Simulation summary

formula & symmetry & system & method & remark & surface energy [J/m²] \\
\hline
ZnSnBi2 & I-42d, no. 122 & (213) slab & DFT (r2SCAN) & - & 0.46 \\
Dy2Co2In & Cmmm, no. 65 & (111) slab & DFT (r2SCAN) & - & 1.35 \\
LaIrO4 & P21/c, no. 14 & (001) slab & DFT (r2SCAN) & - & 1.01 \\
Zr4Cd2N & Fd-3m, no. 227 & (100) slab & r2SCAN+rVV10 & - & 1.76 \\
CdZnGe2As4 & I-4, no. 82 & (100) slab & r2SCAN+rVV10 & - & 0.79 \\
MgHg2CdTe4 & I-42m & (001) surface & r2SCAN+rVV10 & - & 0.23 \\
Hf15MoO32 & Cm & (100) surface & DFT (r2SCAN) & may be polar & 1.35 \\
Nd2Ag2InSn & P3m1, no. 156 & (10-13) slab & r2SCAN+rVV10 & - & 1.20 \\
LiNb2O5 & Cmmm, no. 65 & (100) slab & DFT (r2SCAN) & - & 0.73 \\
Mg3ZnS4 & P-43m & (331) surface & DFT (r2SCAN) & - & 0.82 \\
trigonal platinum dibismuthide & P31m, no. 157 & (0001) slab & r2SCAN+D4 & - & 0.33 \\
Fe8Ga & I4/mmm & (301) surface & DFT (r2SCAN) & - & 2.26 \\